Simulation summary

Within rVV10, ordered InSe0.25S0.75 (space group Cm, monoclinic) is found to have a formation energy from the elements of -0.58 eV per atom. AgCuAlIn3 (space group I2_12_12_1, orthorhombic) was studied in PBEsol, where its formation energy from the elements equals -0.01 eV per atom. Be2PbSiP4 (space group I-4, tetragonal) was studied in LDA (remark: doubtful: it includes the strain energy of another functional's geometry), where its formation energy from the elements equals -0.18 eV per atom. Within rev-vdW-DF2, ordered W0.5Mo0.5Pt (space group Pmmm, orthorhombic) is found to have a formation energy from the elements of -0.24 eV per atom. In4GaPSb4 (space group R3m) was studied in PET-MAD-S 1.6 (machine-learned potential), where its formation energy from the elements equals -0.22 eV per atom. V5FeRu2 (space group Cmmm) was studied in r2SCAN, where its formation energy from the elements equals -0.23 eV per atom. CaPtGeH (space group P4/nmm, tetragonal) was studied in rev-vdW-DF2 (remark: doubtful: it includes the strain energy of another functional's geometry), where its formation energy from the elements equals -0.69 eV per atom. ZrCu2Cd (space group Fm-3m, cubic) was studied in PBEsol, where its formation energy from the elements equals -0.19 eV per atom. Within revTPSS, SrAg2Ga2 (space group I4/mmm, tetragonal) is found to have a formation energy from the elements of -0.30 eV per atom. Mo8CuAg (space group P-1, triclinic) was studied in r2SCAN+SOC (remark: doubtful: it includes the strain energy of another functional's geometry), where its formation energy from the elements equals 0.33 eV per atom. Mo3WS4Se4 (space group P1, triclinic) was studied in PET-MAD-S 1.6+D3(BJ) (machine-learned potential), where its formation energy from the elements equals -0.89 eV per atom. Mg2Zn2S3Te (space group P3m1) was studied in LDA, where its formation energy from the elements equals -0.96 eV per atom.